With r²SCAN, we obtain for aluminum replacing silicon at site 1 (surrounded by 2 Ge and 2 Si) in atomic layer 3 of sample 2 of an amorphous Ti0.50(Si,Ge)0.50 contact on Si0.5Ge0.5 a ΔV on dopant incorporation of -2.47 Å³, an energy left over after taking out the dopant atom of 0.00074 eV and a magnitude of the residual volume change after removing the dopant of 0.24 Å³.